Q: What does HSE06 give for a pair made of C on the N site and Y on the Al site (C_N–Y_Al) in AlN (charge 0, spin 1/2, about C3v symmetry, nucleus: Al with 4 N at 1.89 to 1.95 Å, 7.15 Å from the atom with the most spin) (remark: the isotropic part lacks core polarization)?
A: The isotropic ²⁷Al hyperfine coupling a is 0.99 MHz and the axial ²⁷Al hyperfine coupling b (A∥ = a + 2b) is 0.26 MHz.